Crystal	Space group	System	Method	Remark	E_vac − E_F [eV]
Hf2PdCu2	P4/mbm	(100) surface, 13.6 Å film	vdW-DF	-	3.37
Sn2RhLa6(10-10) surface	#189	film thickness 22.0 Å	r2SCAN+D3(BJ)-ATM+SOC	-	2.48
GaCu2Y3Mg3(10-10) surface	#189	film thickness 12.9 Å	r2SCAN+D3(BJ)-ATM	-	3.16
LaTe2S	#63	2D sheet, N = 2 layers	r2SCAN+D3(BJ)	doubtful	4.88